Simulation summary

## free-standing (001) slab of tetragonal (P42/nmc) ZrO$_2$ with 6 cation layers, indexed on a 3.6 × 3.6 × 5.2 Å cell, with 1 HCl taken up on each face per 26 Å² cell
r²SCAN+rVV10 results
remark: not checked against measurements; the film left that phase as it relaxed, and what it became depends on the search; sensitive to the arrangement of H; the k-mesh can miss a band edge
two-surface average ionization energy (IE): 7.92 eV
EA (average of both surfaces): 4.11 eV
calculated energy band gap (counting any surface states): 3.81 eV

## 4H-SiC, Ta interstitial, 4H polytype, charge 0, spin 1/2, about C3v symmetry, nucleus: Ta with 6 C at 2.19 to 2.36 Å and 6 Si at 2.25 to 2.48 Å, part of the defect and with the most spin
HSE06 results
remark: transition-metal guests' couplings missed their lab check; much of the isotropic part may be the PAW potential's error; the PAW potential made test molecules' isotropic parts too large; the orbital term is left out, and may be large; the isotropic part lacks core polarization; in a test radical the isotropic part was over 25% off the all-electron value
A$_{iso}$(¹⁸¹Ta): -153 MHz

## I atom transfer from adsorbed SiIOCH$_3$ to the Si-terminated NbSi$_2$(10$\bar{1}$2) surface, leaving SiOCH$_3$*
rev-vdW-DF2 results
transition-state Si–I bond length for the bond being broken: 3.04 Å
ν‡ (magnitude of the imaginary frequency, fixed slab): 57 1/cm
total net Bader charge of the adsorbed species in the TS geometry: -0.28 e
zero-point energy contribution to the forward activation barrier: -0.02 eV

## gas-phase dissociation Sb(OMe) → Sb + OCH3
B2GP-PLYP-D3(BJ)//ωB97X-D3(BJ) results
remark: not checked against measurements
D_0: 2.51 eV

## amorphous Ta$_2$O$_5$ surface with an OH density of 4.7 nm⁻², reaction O-H* + Hf(NMe2)4 → O-Hf(NMe2)3* + HNMe2 (Hf(NMe2)4 = tetrakis(dimethylamido)hafnium) at a full inhibitor layer of trimethoxy(propyl)silane (bound by Si(nPr)(OMe)3 + H* → SiC5H13O2* + CH4O; 1.6 per nm²), less one molecule per cell,, 1.27 nm² cell
ωB97M-V//r²SCAN+rVV10 results
remark: not checked against measurements; one patch of a glass that a learned potential made; the slab has a lower form
reaction energy with the products still adsorbed, referenced to the separated reactants: -2.92 eV
reaction energy between isolated reactants and isolated products: -1.84 eV

## bare Ge(001)-2×1, band of the twist of SiH2 bonded to Ge and Si (mixed with the rock of SiH3 bonded to Si; wag of SiH2 bonded to Ge and Si; one mode per cell) at the reacting site after the step Si2H6(g) → Si2H5* + H* (at neighbouring atoms of two dimers in one row (bare Ge and bare Ge)), 2.6 nm² cell
rev-vdW-DF2 results
remark: the product may have lower forms
harmonic frequency: 644 1/cm

## TaCl5 adsorbed on a free monolayer of h-BN, coverage 0.74 per nm², intact
r²SCAN+rVV10 results
surface deformation energy: 0.02 eV
E$_{def}$(adsorbate): 0.10 eV
interaction term of the adsorption energy, with adsorbate and surface in their deformed geometries: -0.58 eV
ΔE$_c$,nl on adsorption (nonlocal dispersion term): -0.37 eV
change in zero-point energy upon adsorption: 0.01 eV
largest harmonic wavenumber of the adsorbed species: 426 1/cm

## ordered Hf$_{0.5}$Zr$_{0.5}$O$_2$ (Pc, #7), substitutional Cu impurity at the Hf site, net spin 1 μB at charge -2 and 0 μB at charge -3
HISS results
remark: the host also self-traps holes; such barriers missed their lab check, and real ones can be far lower
activation barrier for capture of a hole at charge -3, Marcus model: 2.43 eV